cadmium diarsenide (space group I4122), +3% biaxial strain in the (001) plane by r²SCAN -> lowest Γ-point phonon frequency excluding acoustic modes (imaginary reported as negative) 52.11 cm-1